Calculated properties

Q: What does r2SCAN+U give for Ca2MgNpO6 [P21/c]?
A: The magnitude of the Np spin magnetic moment with spin-orbit coupling is 0.96 Bohr magnetons and the total spin magnetic moment with spin-orbit coupling is 0.95 μB per formula unit.

Task: estimate the DFT-r2SCAN result for Y2TiPt4Si3 [P-4m2].
Answer: magnitude of the Ti spin magnetic moment with spin-orbit coupling 0.16 Bohr magnetons

Q: What does DFT-r2SCAN give for La2MnPt3Ge4 [P-4m2]?
A: The magnitude of the Mn spin magnetic moment with spin-orbit coupling is 3.88 Bohr magnetons.

Task: estimate the DFT-r2SCAN result for TaMnPt2 [Pmmm].
Answer: magnitude of the Ta spin magnetic moment with spin-orbit coupling 0.17 Bohr magnetons and magnitude of the Mn spin magnetic moment with spin-orbit coupling 3.84 Bohr magnetons

Q: What does DFT-r2SCAN give for NiPd5Au2 [Pbam]?
A: The magnitude of the Ni spin magnetic moment with spin-orbit coupling is 1.23 Bohr magnetons, the magnitude of the Pd spin magnetic moment with spin-orbit coupling is 0.13 Bohr magnetons and the total spin magnetic moment with spin-orbit coupling is 1.82 μB per formula unit.

Task: estimate the r2SCAN+U result for BaSrYWO6 [P2].
Answer: magnitude of the W spin magnetic moment with spin-orbit coupling 0.41 Bohr magnetons and total spin magnetic moment with spin-orbit coupling 0.96 μB per formula unit

Task: estimate the DFT-r2SCAN result for FePt4Zn3 [Pmma].
Answer: magnitude of the Fe spin magnetic moment with spin-orbit coupling 3.41 Bohr magnetons and total spin magnetic moment with spin-orbit coupling 3.87 μB per formula unit

Task: estimate the DFT-r2SCAN result for BiSc2RuO8 [Cmmm].
Answer: magnitude of the Ru spin magnetic moment with spin-orbit coupling 0.56 Bohr magnetons